Computed values

formula & case & functional & remark & result \\
\hline
(101) surface of α-cristobalite SiO2 with a single-silanol density of 4.9 nm⁻² & Ta atom (in C10H29N4Ta; bonded to 4 N, and to O of the surface) of reacted Ta(NtBu)(NMe2)3 (turned into C10H29N4Ta (with H2 from the slab, on O)), surface concentration Γ = 0.61 nm⁻² & r²SCAN on r²SCAN+rVV10 geometries & other products may be lower & Bader charge of Ta (ground state) 2.51 e; Bader charge of Ta (with the core hole, counting its charge) 2.31 e; adsorbate's gain of Bader electrons with the core hole (which overstates the charge transfer) 0.21 \\
clean, distorted cubic TaN(100) surface & surface Ta atom (bonded to 5 N, and to F of the adsorbate; 0.7 Å below the adsorbate-free surface's top heavy atom; one of 4 alike) beside reacted octafluorocyclobutane (split into C4F6 (on Ta) and 2 × F (on Ta)), surface concentration Γ = 0.65 nm⁻² & r²SCAN on r²SCAN+rVV10 geometries & the thin slab distorts; the surface is metastable, as it has a lower form; other products may be lower & Bader charge of Ta (ground state) 1.93 e; Bader charge of Ta (with the core hole, counting its charge) 1.45 e; range of the initial-state Ta 4f7/2 shifts over the like atoms (highest less lowest) 0.15 eV \\